Simulation summary

Calculations on trigonal NbMo2Se2Te4 (P3m1) (P = 1.5 GPa) with rVV10 (remark: without LO-TO splitting) yield a top optical phonon of 276 cm-1.
With PBEsol, we obtain for hexagonal RbIn2TlSe4 (P-6m2) (remark: without LO-TO splitting) a top optical phonon of 201 cm-1.
With Stillinger-Weber (force field), we obtain for CdHgZn3S5 (Imm2) (remark: without LO-TO splitting) a top optical phonon of 456 cm-1.
Calculations on monoclinic PdGeS4 (P2/m) (P = 8 GPa) with vdW-DF-C09 (remark: without LO-TO splitting) yield a top optical phonon of 364 cm-1.